Calculated properties

LDA gives Zr4Ti4N5 in P-4m2 (remark: doubtful: it includes the strain energy of another functional's geometry) a formation energy of -1.65 eV/atom.

rev-vdW-DF2 predicts that a nanosheet of PbZrBr6 in No. 149 (3-layer-thick film) has a CBM depth below vacuum of 4.45 eV.

GGA-PBE gives a (001)-oriented surface of Ru2Ir in No. 12 (12.5 Å thick) a vacuum work function of 5.04 eV.

PBEsol+U gives a (100)-oriented surface of TiSiO4 in No. 65 (12.5 Å thick) a calculated smallest direct gap of 1.601 eV.

HSE06@PBE gives a (010)-oriented surface of In2AlP3 in No. 44 (12.2 Å thick) a VBM depth below vacuum of 5.70 eV.

GGA-PBEsol gives Au6CdZrS6 in No. 146 a formation energy of -0.29 eV/atom.

r2SCAN+SOC gives the Sc_Zr defect in ordered Hf0.6Zr0.4N in No. 166 (x_Sc = 25%) a DOS within ~0.4 eV of EF of 0.286 states/eV per atom.

GGA-PBEsol gives the (001) surface of stishovite (SiO2) in P42/mnm (6.7 Å film) a VBM depth below vacuum of 6.84 eV. As measured, SiO2 (amorphous) has an ionisation energy of 9.4 eV.

LDA predicts that the Pb_Sb defect (4-fold site) in LaPd2Sb2 in No. 129 (x_Pb = 25%) has a DOS within ~0.4 eV of EF of 0.467 states/eV per atom.

r²SCAN predicts that 2H-WSe2 has a calculated largest gap near EF of 1.103 eV and a calculated energy gap between occupied and unoccupied states of 1.103 eV. Experiment gives it a band gap of 1.2 eV (indirect).

r²SCAN gives the Co_i^0 defect in CoNi3Si8 in No. 221 (24-atom cell, μi = μi(pure element)) (remark: doubtful: it includes the strain energy of another functional's geometry) a formation enthalpy of 0.44 eV.

GGA-PBEsol gives a (11-20)-oriented surface of YAlO3 in No. 167 (10.5 Å thick) a surface energy per unit area of 1.44 J/m².

GGA-PBE predicts that a (001)-oriented surface of TaGeSi in No. 5 (13.3 Å thick) (remark: doubtful: it includes the strain energy of another functional's geometry) has a surface energy per unit area of 1.92 J/m².

HSE06 predicts that the Br_S defect (site 3 of 3) in In2Ga2S3Se in No. 156 (1 of 12 replaced) (remark: doubtful) has a M_tot per cell of 0.000 Bohr magnetons and a highest spin magnetic moment among all atomic sites of 0.000 Bohr magnetons.

PBE0@PBE predicts that wurtzite ZnSe in P63mc has a calculated largest gap near EF of 3.081 eV and a calculated energy gap between occupied and unoccupied states of 3.081 eV. In experiments on it, the band gap is 2.8 eV (wurtzite, 0 K, direct).

PET-OMat-S (machine-learned potential) gives a (100)-oriented surface of LiCoPO4 in No. 82 (9.5 Å thick) a surface energy per unit area of 0.62 J/m².

MACE-MPA-0 (machine-learned potential) predicts that the (110) surface of CrZrN2 in P4/mmm (6.6 Å film) has a surface energy per unit area of 1.11 J/m².

GGA-PBEsol gives the (100) surface of PbSnS2 in C2/m (8.2 Å film) a VBM depth below vacuum of 4.49 eV.

AM05 predicts that the (110) surface of Fe2CoNi in P4/mmm (8.2 Å film) has a DOS within ~0.2 eV of EF of 0.840 states/eV per atom, a spin polarisation in the vicinity of the Fermi level of -63.64 % and a highest spin magnetic moment among all atomic sites of 2.917 Bohr magnetons.

LAK predicts that a (11-20)-oriented surface of PbSnSeTe in No. 160 (8.9 Å thick) has a calculated smallest direct gap of 1.201 eV.

PET-OMat-S (machine-learned potential) predicts that Cu3TaSeS3 in R3m has an atomic volume of 21.6 A^3/atom.

GGA-PBE predicts that ordered Na0.5Li0.5Cl in No. 123 has an effective mass of electrons of 0.43 m0.

HSE03 gives Sc5GaN6 in No. 189 a calculated energy gap of 1.70 eV.

PBE+D3(BJ) gives BaSrH3NO6 in P-6 (remark: doubtful: the cell and its end members may not have kept one structure) a mixing energy relative to Sr2H3NO6 and Ba2H3NO6 in the P-62m structure of 2.961 meV per atom.